{"compound": "WRu2Zn", "space_group": "#225", "system": "neutral W vacancy defect (Vac_W), pure-element reservoirs, 32-atom supercell", "method": "PBEsol", "formation energy [eV]": 3.79}